Simulation summary

LiB (space group No. 194) by r²SCAN => TDDFT absorption depth at 30.4 nm 96.5 nm, TDDFT absorption depth at 58.4 nm 24.9 nm, R(30.4 nm) from TDDFT 0.16 %, R(58.4 nm) from TDDFT 4.6 %
AlP (space group P42/mnm) by r²SCAN => TDDFT absorption depth at 30.4 nm 340.2 nm, TDDFT absorption depth at 58.4 nm 56.2 nm, R(30.4 nm) from TDDFT 0.15 %, R(58.4 nm) from TDDFT 4.6 %
W6ReIr (space group Pm-3) by r²SCAN => TDDFT absorption depth at 30.4 nm 15.9 nm, TDDFT absorption depth at 58.4 nm 4.4 nm, R(30.4 nm) from TDDFT 0.61 %, R(58.4 nm) from TDDFT 39.9 %
RhIr4 (space group No. 71) by r²SCAN => TDDFT absorption depth at 30.4 nm 13.5 nm, TDDFT absorption depth at 58.4 nm 3.5 nm, R(30.4 nm) from TDDFT 2.53 %, R(58.4 nm) from TDDFT 31.0 %
TiVC2 (space group No. 166) by r²SCAN => TDDFT absorption depth at 30.4 nm 15.0 nm, TDDFT absorption depth at 58.4 nm 5.5 nm, R(30.4 nm) from TDDFT 0.85 %, R(58.4 nm) from TDDFT 26.3 %
V12Al3C8 (space group P63/mcm) by r²SCAN => TDDFT absorption depth at 30.4 nm 21.8 nm, TDDFT absorption depth at 58.4 nm 8.4 nm, R(30.4 nm) from TDDFT 0.32 %, R(58.4 nm) from TDDFT 15.0 %
Nb2CN (space group No. 166) by r²SCAN => TDDFT absorption depth at 30.4 nm 6.6 nm, TDDFT absorption depth at 58.4 nm 5.3 nm, R(30.4 nm) from TDDFT 3.26 %, R(58.4 nm) from TDDFT 28.5 %
LiNbIr6 (space group No. 225) by r²SCAN => TDDFT absorption depth at 30.4 nm 10.7 nm, TDDFT absorption depth at 58.4 nm 4.3 nm, R(30.4 nm) from TDDFT 2.81 %, R(58.4 nm) from TDDFT 29.6 %
Li2AcAlS4 (space group No. 152) by r²SCAN => TDDFT absorption depth at 30.4 nm 191.3 nm, TDDFT absorption depth at 58.4 nm 13.2 nm, R(30.4 nm) from TDDFT 0.25 %, R(58.4 nm) from TDDFT 7.2 %
W6OsPt (space group No. 200) by r²SCAN => TDDFT absorption depth at 30.4 nm 15.1 nm, TDDFT absorption depth at 58.4 nm 4.5 nm, R(30.4 nm) from TDDFT 0.66 %, R(58.4 nm) from TDDFT 36.2 %
ReRuB4 (space group P-6m2) by r²SCAN => TDDFT absorption depth at 30.4 nm 32.9 nm, TDDFT absorption depth at 58.4 nm 5.4 nm, R(30.4 nm) from TDDFT 1.15 %, R(58.4 nm) from TDDFT 44.6 %
V5S8 (space group No. 12) by r²SCAN => TDDFT absorption depth at 30.4 nm 68.0 nm, TDDFT absorption depth at 58.4 nm 9.3 nm, R(30.4 nm) from TDDFT 0.12 %, R(58.4 nm) from TDDFT 27.8 %
Re8RuOs (space group No. 6) by r²SCAN => TDDFT absorption depth at 30.4 nm 34.2 nm, TDDFT absorption depth at 58.4 nm 3.9 nm, R(30.4 nm) from TDDFT 0.36 %, R(58.4 nm) from TDDFT 48.0 %
Ce3MnC3 (space group No. 63) by r²SCAN => TDDFT absorption depth at 30.4 nm 25.1 nm, TDDFT absorption depth at 58.4 nm 9.8 nm, R(30.4 nm) from TDDFT 1.75 %, R(58.4 nm) from TDDFT 5.9 %
LiAl3Si6 (space group No. 65) by r²SCAN => TDDFT absorption depth at 30.4 nm 305.8 nm, TDDFT absorption depth at 58.4 nm 115.8 nm, R(30.4 nm) from TDDFT 0.15 %, R(58.4 nm) from TDDFT 4.6 %
Fe3Co2 (space group No. 166) by r²SCAN => TDDFT absorption depth at 30.4 nm 15.9 nm, TDDFT absorption depth at 58.4 nm 6.8 nm, R(30.4 nm) from TDDFT 0.96 %, R(58.4 nm) from TDDFT 12.7 %